Formula; Symmetry; Theory; Calculated band gap [eV]
trigonal PtPdTe₃Se; P3m1, no. 156; HSE06+D3(BJ); 0.0
tetragonal Hf₃TaMn₄; P4/mmm, no. 123; DFT-PBEsol; 0.0